Computed values

Ag-Zn-In compound Ag$_3$ZnIn$_8$, thin film exposing the (111) face, about 11 Å thick by SG4 -> work function Φ 3.89 eV
Ba-Au-Ga compound BaAuGa$_2$ in Cmcm, no. 63, (001) facet, 3.6 Å film by HSE06 -> work function Φ 3.50 eV
hafnium titanium germanide Hf$_2$Ti$_3$Ge$_4$ in P2$_1$/c, no. 14, (010) facet, 6.8 Å film by r²SCAN -> work function Φ 3.39 eV
Co-Ni compound Co$_2$Ni in I4$_1$/amd, no. 141, (101) facet, 10.3 Å film by r²SCAN -> work function Φ 4.50 eV
scandium hafnium zirconium nitride ScHf$_2$Zr$_3$N$_6$ in C2/m, no. 12, (010) facet, 4.8 Å film by HISS -> work function Φ 3.16 eV
Ca-La-Pd compound CaLa$_2$Pd$_2$ in P4/mbm, no. 127, (101) facet, 12.7 Å film by GGA-PBEsol -> work function Φ 2.89 eV
Rh-Pd-Zn-Ga compound RhPdZnGa, thin film exposing the (110) face, about 8 Å thick, with Sn for the outermost Ga by rev-vdW-DF2 -> work function Φ 4.78 eV
Pd-Zn compound Pd$_5$Zn in P$\bar{6}$2m, no. 189, (10$\bar{1}$0) facet, 8.2 Å film by GGA-PBEsol -> work function Φ 4.79 eV
Ti-Ir-Al compound TiIrAl$_2$ in I$\bar{4}$m2, no. 119, (100) facet, 7.8 Å film by r²SCAN -> work function Φ 4.34 eV
HfTi4MoN6 in C2/m, (100) surface, 13.6 Å film by GGA-PBEsol -> work function Φ 3.51 eV
Rh-Cu compound Rh$_8$Cu in I4/mmm, no. 139, (110) facet, 11.3 Å film by BLYP -> work function Φ 4.59 eV
Sc5AsSe4 in Immm, (100) surface, 7.6 Å film by r²SCAN -> work function Φ 3.36 eV
yttrium scandium aluminum nitride YSc$_4$AlN$_6$ in C2/m, no. 12, (100) facet, 14.2 Å film by GGA-PBEsol -> work function Φ 3.04 eV
TaRh3 in P63/mmc, (0001) surface, 8.8 Å film by HSE06 -> work function Φ 4.72 eV
Sc-Ti-Ir compound ScTi$_4$Ir$_5$ in P4/mmm, no. 123, (110) facet, 6.2 Å film by GGA-PBEsol -> work function Φ 4.39 eV
Ba2CaAg2S4 in C2/m, (010) surface, 6.1 Å film by GGA-PBEsol -> work function Φ 3.34 eV